Q: What does HSEsol give for a neutral La vacancy in La3ScO [Pm-3m] (35-atom cell)?
A: The density of states within about 0.4 eV of the Fermi level is 0.809 states/eV per atom.

Q: What does r2SCAN+SOC give for the neutral nitrogen self-interstitial (N_i) in HfZrTi4N6 [P3m1] (48-atom supercell)?
A: The density of states within about 0.4 eV of the Fermi level is 0.367 states/eV per atom.

Task: estimate the HSE result for a substitutional tungsten impurity at the tantalum site (W_Ta) in γ′-TaCo3 (dopant: W, 12.5%).
Answer: density of states within about 0.4 eV of the Fermi level 0.426 states/eV per atom

Q: What does rMGGAC give for ordered Mg2Hf0.5Zr0.5Pb [P4/mmm]?
A: The density of states within about 0.4 eV of the Fermi level is 0.428 states/eV per atom.

Q: What does GGA-PBEsol give for a neutral antimony vacancy defect (Vac_Sb) in U2SbN2 [I4/mmm] (25-atom supercell)?
A: The density of states within about 0.4 eV of the Fermi level is 1.710 states/eV per atom, the spin polarisation near the Fermi level is 84.67 %, the net spin moment of the cell is 17.96 μB and the largest spin moment on one atom is 1.325 μB.

Task: estimate the GGA-PBEsol result for a neutral germanium vacancy defect (Vac_Ge) in Ti6FeGe2 [P-62m] (27-atom supercell).
Answer: density of states within about 0.4 eV of the Fermi level 1.160 states/eV per atom

Q: What does BEEF-vdW give for ordered Ta1.5Nb0.5Se1.5S1.5 [Pm]?
A: The density of states within about 0.4 eV of the Fermi level is 0.433 states/eV per atom and the energy of mixing from Nb4Se3S3 and Ta4Se3S3 in the Pm structure is -5.183 meV/atom.

Q: What does HSE12s give for a substitutional gold impurity at the platinum site (Au_Pt) (site 2 of 2) in Pt2Cu4Al9 [R3] (1/4 substitution)?
A: The density of states within about 0.4 eV of the Fermi level is 0.203 states/eV per atom.

Q: What does GGA-PBEsol give for La substituting for Ca in BaCaCuBiO5 [P4mm] (1 in 4)?
A: The density of states within about 0.4 eV of the Fermi level is 0.286 states/eV per atom, the net spin moment of the cell is 0.000 μB and the largest spin moment on one atom is 0.000 μB.

Q: What does GGA-PBEsol give for VSi2 [I4/mmm]?
A: The density of states within about 0.4 eV of the Fermi level is 0.428 states/eV per atom.

Q: What does LDA give for a substitutional zinc impurity at the aluminum site (Zn_Al) (10-fold site) in Nb2Al3 [Fdd2] (1/18 substitution)?
A: The density of states within about 0.4 eV of the Fermi level is 0.524 states/eV per atom.

Q: What does HSE12s give for In substituting for Si in Co2HfSi2 [I4/mmm] (1 in 10)?
A: The density of states within about 0.4 eV of the Fermi level is 0.287 states/eV per atom.